Calculated properties

ordered Ge0.125Si0.875 [Amm2], (100)-plane biaxial strain: +0.5%
functional: LDA
m_e*: 0.32 m0

MoSe2, sheet
functional: PBE+SOC
remark: doubtful
m_e*: 0.52 m0

HfSnS4 [Pc]
functional: PBE
m_e*: 0.53 m0

A-type Gd2O3
functional: PBEsol
remark: doubtful
m_e*: 3.14 m0

Tl6SiGeF14 [Cmmm], +1.2% biaxial strain in the (100) plane
functional: r2SCAN
m_e*: 0.49 m0

In3Al2N5 [I-4m2]
functional: AM05
m_e*: 0.09 m0

ordered Na0.8Li0.2F [R-3m]
functional: WC
m_e*: 0.62 m0

HfSiC2 [P63mc]
functional: r2SCAN
m_e*: 0.34 m0

perovskite CsCdF3, +3.6% uniaxial deformation along [001], cell otherwise fixed
functional: GLLB-SC
m_e*: 0.49 m0

Na2TaNbO6 [R3], +2% biaxial strain parallel to (0001), zero out-of-plane strain
functional: PBE
remark: doubtful
m_e*: 3.11 m0

K2ScBO4 [F-43m]
functional: PBEsol
m_e*: 0.46 m0

Sn4S3Se5 [Cm]
functional: LDA
remark: doubtful
m_e*: 0.25 m0

Sr2BiTaO6 [Pmm2], at 4 GPa
functional: r2SCAN
remark: doubtful
m_e*: 1.34 m0

MgSnNb2O8 [Amm2]
functional: PBE
m_e*: 1.18 m0

Rb2HgF4 [I4/mmm], at p = 2 GPa
functional: PBEsol
m_e*: 0.61 m0

rutile SnO2 [P42/mnm], +1.12% shear deformation between [100] and [001]
functional: PBE
m_e*: 0.17 m0
measured: unstrained SnO2 (P42/mnm): electron mass 0.3 m_e (density-of-states)

ordered Ti0.5Hf0.5O2 [Cmmm], (001)-plane biaxial strain: +0.8%
functional: LDA
m_e*: 0.90 m0

TlAsF6 [R-3], cell parameters taken from KAsF6
functional: r2SCAN+rVV10
m_e*: 0.96 m0

Mg2ZnO3 [P-3m1], under uniaxial strain of +3% in the [0001] direction
functional: mBJ
m_e*: 0.40 m0

Rb2Mg8YLuSb8 [C2/m], +1% biaxial strain in the (001) plane
functional: PBEsol
m_e*: 0.27 m0

Sc3Ga3AlN7 [Cm]
functional: PBEsol
m_e*: 0.42 m0

ZrGeO4 [Cmmm]
functional: revPBE
m_e*: 0.32 m0

h-BN [P63/mmc], +3% biaxial strain in the (0001) plane
functional: non-SCC DFTB+LJ (tight binding)
m_e*: 0.64 m0

Cd2Zn3S4Se [R3m], at p = 1.5 GPa
functional: r2SCAN
m_e*: 0.17 m0